iron aluminum molybdenum oxide (FeAl$_{10}$Mo$_9$O$_{30}$) in P1 | r²SCAN+U | ΔE$_f$: -2.55 eV/atom
Li$_5$Ge$_2$BO$_8$ in P1 | B3LYP | ΔE$_f$: -2.24 eV/atom
silver magnesium tin telluride (Ag$_2$Mg$_7$SnTe$_{10}$) in P2 | r²SCAN+rVV10 | volume per atom: 33.4 Å³/atom
Hf-Ti-Mo compound HfTiMo in P3m1, (11-20) face | r2SCAN meta-GGA | work function φ: 4.30 eV
Al$_9$Lu$_2$Gd$_4$SiO$_{23}$N in C2 | r2SCAN meta-GGA (remark: the magnetic order is undecided) | largest atomic magnetic moment: 6.87 μB | saturation magnetic polarisation J$_s$: 0.00 T | lowest energy among non-FM spin configurations, referenced to FM: -1 meV per magnetic atom
actinium nickel carbide (AcNiC$_2$) in Cc | r2SCAN meta-GGA | G-modulus: 60 GPa | E-modulus: 156 GPa
lithium hexachlorohafnate (Li$_2$HfCl$_6$) in R-3 | HSE06+D3 | calculated lowest direct bandgap: 5.56 eV | calculated energy gap including spin-orbit interaction: 5.33 eV | density: 3.47 g/cc | energy relative to competing phases: -26 meV per atom
Ga$_7$SiCN$_7$ in R3m | r2SCAN meta-GGA | ΔE$_f$: -0.55 eV/atom
SrAgAsO4 in Cmcm | r2SCAN meta-GGA | bulk modulus B$_0$: 86 GPa
manganese cobalt nickel boride (MnCo$_6$Ni$_6$B) in R-3 | r2SCAN meta-GGA | ΔE$_f$: 0.00 eV/atom
magnesium oxide (Mg$_{26}$O$_{25}$) in R-3 | r2SCAN meta-GGA | G-modulus: 128 GPa | E-modulus: 303 GPa
Co-Ir-Ga compound CoIrGa$_2$ in Fm-3m, spin-restricted | r²SCAN+rVV10 | volume per atom: 12.7 Å³/atom